Simulation summary

- tetragonal BaMg₄Zn₉ [I4/mcm, No. 140]: r2SCAN DOS at the Fermi level 0.21 per eV per atom
- orthorhombic Ta₂Ni [Fmmm, No. 69]: r2SCAN DOS at the Fermi level 0.82 per eV per atom
- tetragonal YMn₉Si₂ [I4₁/amd, No. 141]: r2SCAN DOS at the Fermi level 0.65 per eV per atom
- hexagonal Ca₂Ir₃Al [P6₃/mmc, No. 194]: r2SCAN DOS at the Fermi level 0.54 per eV per atom
- monoclinic GeNbTe₆ [C2/m, No. 12]: r2SCAN+rVV10 DOS at the Fermi level 0.43 per eV per atom
- tetragonal TiTaMnRh [P4mm, No. 99]: r2SCAN DOS at the Fermi level 0.77 per eV per atom
- hexagonal SmRhIn [P6̄2m, No. 189]: r2SCAN DOS at the Fermi level 0.65 per eV per atom
- trigonal Cs₃Na₂HgF₉ [P3̄m1, No. 164]: r2SCAN DOS at the Fermi level 0.61 per eV per atom
- tetragonal In₉Ga₂Sn [P4/mmm, No. 123]: r2SCAN DOS at the Fermi level 0.43 per eV per atom
- triclinic Ni₁₆GeP₅ [P1̄, No. 2]: r2SCAN DOS at the Fermi level 0.46 per eV per atom
- YPt2CuGa [I-4m2]: r2SCAN DOS at the Fermi level 0.40 per eV per atom
- Ca2InSn [P21/m]: r2SCAN DOS at the Fermi level 0.37 per eV per atom
- tetragonal SrPdCuP₂ [I4̄m2, No. 119]: r2SCAN DOS at the Fermi level 0.23 per eV per atom
- orthorhombic La₂PdCuGe₄ [Amm2, No. 38]: r2SCAN DOS at the Fermi level 0.34 per eV per atom
- monoclinic Bi (elemental bismuth) [C2/m, No. 12]: r2SCAN+rVV10 DOS at the Fermi level 0.51 per eV per atom
- tetragonal La₅RhZn₄ [P4/mmm, No. 123]: r2SCAN DOS at the Fermi level 0.88 per eV per atom